transition-state theory on optB88-vdW//r2SCAN+rVV10 gives the reaction O-[C3H9Si]* + Ru(EtCp)2 → O-Ru(EtCp)* + [C3H9Si]EtCp (Ru(EtCp)2 = bis(ethylcyclopentadienyl)ruthenium) at a full inhibitor layer of (dimethylamino)trimethylsilane (bound by SiMe3(NMe2) + H* → SiC3H9* + C2H7N; 3.1 per nm²), less one molecule per cell, on OH-covered m-HfO2(-111) (terminal hydroxyls: 2.3 nm⁻², bridging hydroxyls: 2.3 nm⁻²) (A = 1.31 nm², P = 10 Pa) (remark: not checked against measurements; from a constrained structure, not a true saddle; the final products' energy is unknown; the reference layer relaxed to a lower form; with estimated vibrations) a lg(r_net / s⁻¹) per site, competing pathways excluded, T = 150 °C of -43.4, a lg(r_net / s⁻¹) per site, competing pathways excluded, T = 250 °C of -35.3 and a lg(r_net / s⁻¹) per site, competing pathways excluded, T = 350 °C of -29.8.

transition-state theory on optB88-vdW//r2SCAN+rVV10 gives the reaction MoO2Cl2 → MoO2Cl* + Cl* at a full inhibitor layer of butyltrihydroxysilane (bound by Si(nBu)(OH)3 → SiC4H11O3* + ½ H2; 5.2 per nm²) on bare molybdenum(110) (A = 1.54 nm², P = 10 Pa) (remark: not checked against measurements; from a constrained structure, not a true saddle; includes a rearrangement of the surface; the adsorbed precursor is ionized, so this holds only at about one per cell; the inhibitors move aside, over an unknown barrier; the product can fall back, so it assumes a further step that takes 1 s; the reference layer relaxed to a lower form; the top may be a constrained point on the way into the layer; with estimated vibrations) a lg(r_net / s⁻¹) per site, competing pathways excluded, T = 250 °C of -21.2, a lg(r_net / s⁻¹) per site, competing pathways excluded, T = 400 °C of -19.6 and a lg(r_net / s⁻¹) per site, competing pathways excluded, T = 550 °C of -18.6.

transition-state theory on rev-vdW-DF2//r2SCAN+rVV10 gives the reaction C6H11* + H2 → C6H12 + H* at a full inhibitor layer of 3-hexyne (bound by hexyne + H* → C6H11*; 2.7 per nm²) on Mo native oxide, modeled as a-MoO3 with 4.1 OH/nm² (A = 1.46 nm², P = 10 Pa) (remark: r2SCAN+rVV10 missed its lab check on layers' densities and losses; one patch of a glass that a learned potential made; the loss may only thin the layer) a lg(r_net / s⁻¹) per site, competing pathways excluded, T = 150 °C of -16.9, a lg(r_net / s⁻¹) per site, competing pathways excluded, T = 250 °C of -13.0, a lg(r_net / s⁻¹) per site, competing pathways excluded, T = 350 °C of -10.3 and a lg(r_net / s⁻¹) per site, competing pathways excluded, T = 450 °C of -8.4.

transition-state theory on r2SCAN+rVV10 gives the reaction [C2H5O]* + MoCl5 → Cl* + [C2H5O]MoCl4 at a full inhibitor layer of ethanol (bound by EtOH + OH* → C2H5O* + H2O; 3.4 per nm²), less one molecule per cell, on amorphous WO3 with 4.1 × 10¹⁴ OH/cm² (model of W native oxide) (A = 1.46 nm², P = 10 Pa) (remark: not checked against measurements; a higher saddle may lie on the way; a lower path may exist; an unconfirmed saddle; one patch of a glass that a learned potential made; with estimated vibrations) a lg(r_net / s⁻¹) per site, competing pathways excluded, T = 250 °C of -9.5, a lg(r_net / s⁻¹) per site, competing pathways excluded, T = 400 °C of -7.6 and a lg(r_net / s⁻¹) per site, competing pathways excluded, T = 550 °C of -6.3.

transition-state theory on optB88-vdW//r2SCAN+rVV10 predicts that the reaction [C4H9S]* + HfCl4 → Cl* + [C4H9S]HfCl3* at a full inhibitor layer of butanethiol (bound by BuSH → C4H9S* + ½ H2; 6.1 per nm²), less one molecule per cell, on bare tungsten(110) (A = 1.48 nm², P = 10 Pa) (remark: not checked against measurements; from a constrained structure, not a true saddle; the product can fall back, so it assumes a further step that takes 1 s; the reference layer relaxed to a lower form; the top may be a constrained point on the way into the layer; with estimated vibrations) has a lg(r_net / s⁻¹) per site, competing pathways excluded, T = 150 °C of -3.4, a lg(r_net / s⁻¹) per site, competing pathways excluded, T = 250 °C of -5.4 and a lg(r_net / s⁻¹) per site, competing pathways excluded, T = 350 °C of -6.8.

transition-state theory on rev-vdW-DF2//r2SCAN+rVV10 gives the reaction C4H9S* → C4H8 + SH* at a full inhibitor layer of butanethiol (bound by BuSH → C4H9S* + ½ H2; 5.9 per nm²) on bare copper(100) (lateral cell area: 1.01 nm²) (remark: r2SCAN+rVV10 missed its lab check on layers' densities and losses; the loss may only thin the layer; with estimated vibrations) a lg(r_net / s⁻¹) per site, competing pathways excluded, T = 150 °C of -4.0, a lg(r_net / s⁻¹) per site, competing pathways excluded, T = 250 °C of -0.6, a lg(r_net / s⁻¹) per site, competing pathways excluded, T = 350 °C of 1.6 and a lg(r_net / s⁻¹) per site, competing pathways excluded, T = 450 °C of 3.3.

transition-state theory on r2SCAN+rVV10 predicts that the reaction HfCp2Me2 → C12H15Hf* + H* (by C-H scission; HfCp2Me2 = bis(cyclopentadienyl)dimethylhafnium) at a full inhibitor layer of (dimethylamino)trimethylsilane (bound by SiMe3(NMe2) → SiC5H14N* + ½ H2; 1.9 per nm²) on bare Ru(0001) (1.57 nm² cell, gas at 10 Pa) (remark: not checked against measurements; assumes that the H is carried off; the inhibitors move aside, over an unknown barrier; with estimated vibrations) has a lg(r_net / s⁻¹) per site, competing pathways excluded, T = 150 °C of 0.4, a lg(r_net / s⁻¹) per site, competing pathways excluded, T = 250 °C of -0.3 and a lg(r_net / s⁻¹) per site, competing pathways excluded, T = 350 °C of -0.8.

transition-state theory on optB88-vdW//r2SCAN+rVV10 gives the reaction MoO2Cl2 → MoO2Cl* + Cl* at a full inhibitor layer of 2,2,6,6-tetramethyl-3,5-heptanedione (enol) (bound by Hthd → C11H19O2* + ½ H2; 1.7 per nm²) on bare TiN(100) (1.78 nm² cell, gas at 10 Pa) (remark: not checked against measurements; from a constrained structure, not a true saddle; its electronic state is in doubt; the adsorbed precursor is ionized, so this holds only at about one per cell; the rate leaves out the wait in a deeper state, so may be far too fast; the top may be a constrained point on the way into the layer; with estimated vibrations) a lg(r_net / s⁻¹) per site, competing pathways excluded, T = 250 °C of 4.2, a lg(r_net / s⁻¹) per site, competing pathways excluded, T = 400 °C of 4.2 and a lg(r_net / s⁻¹) per site, competing pathways excluded, T = 550 °C of 4.1.